First-principles data

Crystal  Case  Method  Remark  Result
the reaction Al(CH3)3Cl* → Al(CH3)3* + Cl* on Al-terminated Al3Ti(110)  -  harmonic transition-state theory on r2SCAN+rVV10//rev-vdW-DF2  the same calculation in rev-vdW-DF2 missed its lab check on barriers; only an estimate, as no saddle converged  log10 of the forward rate constant in s⁻¹ (200 °C) 10.4; log10 of the forward rate constant in s⁻¹ (300 °C) 11.0; log10 of the forward rate constant in s⁻¹ (400 °C) 11.4; log10 of the backward rate constant in s⁻¹ (300 °C, per site at unit coverages) 8.4
reaction Pt(MeCp)* + H* → Pt* + MeCpH* on Pt(111)  MeCpH: 1-methylcyclopentadiene  harmonic transition-state theory on rev-vdW-DF2  this method missed its lab check on barriers  log10 of the forward rate constant in s⁻¹ (200 °C, per site at unit coverages) -1.6; log10 of the forward rate constant in s⁻¹ (300 °C, per site at unit coverages) 0.6; log10 of the forward rate constant in s⁻¹ (400 °C, per site at unit coverages) 2.1; log10 of the backward rate constant in s⁻¹ (300 °C, per site at unit coverages) 6.2
the reaction CH2CH* → CH2* + CH* on Si-terminated IrSi(011) (axes b < a < c)  -  harmonic transition-state theory on optB88-vdW//rev-vdW-DF2  the same calculation in rev-vdW-DF2 missed its lab check on barriers  log10 of the forward rate constant in s⁻¹ (200 °C) -2.5; log10 of the forward rate constant in s⁻¹ (300 °C) 0.2; log10 of the forward rate constant in s⁻¹ (400 °C) 2.2; log10 of the backward rate constant in s⁻¹ (300 °C, per site at unit coverages) 7.6
step from cyclo[C(CHCH)CCCHCH]* and O* (initial state) to cyclo[C(CHC)CCCHCH]* and OH* (final state) on the Ru(10-15) facet  -  harmonic transition-state theory on r2SCAN+rVV10//rev-vdW-DF2  the same calculation in rev-vdW-DF2 missed its lab check on barriers  log10 of the forward rate constant in s⁻¹ (200 °C, per site at unit coverages) -2.2; log10 of the forward rate constant in s⁻¹ (300 °C, per site at unit coverages) 0.5; log10 of the forward rate constant in s⁻¹ (400 °C, per site at unit coverages) 2.4; log10 of the backward rate constant in s⁻¹ (300 °C, per site at unit coverages) 1.9
decomposition step of surface-bound cyclic C(CH₂CH₃)CH₂CH₂CH₂CH₂CH to cyclic C(CH₂CH₃)CH₂CH₂CH₂CHCH plus adsorbed H on Mo(110)  -  harmonic transition-state theory on r2SCAN+rVV10//rev-vdW-DF2  the same calculation in rev-vdW-DF2 missed its lab check on barriers  log10 of the forward rate constant in s⁻¹ (200 °C) 12.2; log10 of the forward rate constant in s⁻¹ (300 °C) 12.4; log10 of the forward rate constant in s⁻¹ (400 °C) 12.5; log10 of the backward rate constant in s⁻¹ (300 °C, per site at unit coverages) 5.7; log10 of the reaction probability per collision from the gas (300 °C) 0.0
O* + NH₂* → OH* + NH* on Si-terminated tetragonal WSi₂(112)  -  harmonic transition-state theory on r2SCAN+rVV10//rev-vdW-DF2  the same calculation in rev-vdW-DF2 missed its lab check on barriers; the surface itself rearranges  log10 of the forward rate constant in s⁻¹ (200 °C, per site at unit coverages) -0.5; log10 of the forward rate constant in s⁻¹ (300 °C, per site at unit coverages) 1.6; log10 of the forward rate constant in s⁻¹ (400 °C, per site at unit coverages) 3.2
dissociation of adsorbed SiI₂N(CH₃)₂ into adsorbed N(CH₃)₂ and SiI₂ on Si-terminated C49 TiSi₂(021) (lattice parameters a < c < b)  -  harmonic transition-state theory on rev-vdW-DF2  this method missed its lab check on barriers; the saddle has no imaginary mode on a rigid slab; further bonds break past the saddle  log10 of the forward rate constant in s⁻¹ (200 °C) 9.1; log10 of the forward rate constant in s⁻¹ (300 °C) 9.8; log10 of the forward rate constant in s⁻¹ (400 °C) 10.3
reaction MoO2Cl2* + Si* → MoO2Cl* + SiCl* on Mo/Si-terminated tetragonal MoSi2(110)  -  harmonic transition-state theory on optB88-vdW//rev-vdW-DF2  the same calculation in rev-vdW-DF2 missed its lab check on barriers  log10 of the forward rate constant in s⁻¹ (200 °C, per site at unit coverages) 3.9; log10 of the forward rate constant in s⁻¹ (300 °C, per site at unit coverages) 5.6; log10 of the forward rate constant in s⁻¹ (400 °C, per site at unit coverages) 6.9; log10 of the backward rate constant in s⁻¹ (300 °C, per site at unit coverages) 8.9